Simulation summary

[HSE] La2Sb [Pnma], (110) surface, film 8.1 angstroms in thickness: work function = 2.88 eV
[HSE] Y2CrMoCSi2 [Cm], (010) surface, film 5.6 angstroms in thickness (remark: doubtful: the run may have ended in a false, metastable or unconverged electronic or spin state): work function = 3.82 eV
[GAM] MnPt3 [P6_3/mmc], (0001) surface, film 4.5 angstroms in thickness: work function = 4.92 eV
[HSE] Gd2AgZn [P4/mmm], (110) surface, film 5.1 angstroms in thickness: work function = 3.30 eV
[GGA-PBEsol] Ba2P [Fd-3m], (001) surface, film 6.6 angstroms in thickness: work function = 2.33 eV
[HSE06+D3(BJ)] HfSbTe4 [C2/m], sheet, 2-layer-thick film: work function = 5.36 eV
[BLYP+D3(BJ)] CaAs2 [P2_1/m], (010) surface, film 3.8 angstroms in thickness: work function = 3.52 eV
[r²SCAN] Cu2I3 [Cc], (010) surface, film 6.1 angstroms in thickness: work function = 6.01 eV
[HSE12s] CaLaCuGa [F-43m], (110) surface, film 5.1 angstroms in thickness: work function = 3.01 eV
[r²SCAN] Nb3Au2 [I4/mmm], (110) surface, 9.5 Å film: work function = 4.63 eV
[r2SCAN+rVV10] Ta2MoN3 [P-6m2], (11-20) surface, film 7.3 angstroms in thickness: work function = 4.65 eV
[r2SCAN+SOC] MgPdAuZn [F-43m], (110) surface, film 13.3 angstroms in thickness: work function = 4.37 eV